First-principles data

compound  space group  method  n-type DOS effective mass md* at the HSE06 level [m_0]
orthorhombic SrCd3O4  Cmmm, orthorhombic  HSE06 with spin-orbit coupling where it matters, at 300 K  0.20
monoclinic Th(NO3)2(OH)2·2H2O  C2/c, monoclinic  HSE06 with spin-orbit coupling where it matters, at 300 K  4.13
hexagonal YGaO3  P6_3cm, hexagonal  HSE06 with spin-orbit coupling where it matters, at 300 K  0.40
Ba2MgUO6  Fm-3m  HSE06 with spin-orbit coupling where it matters, at 300 K  49.11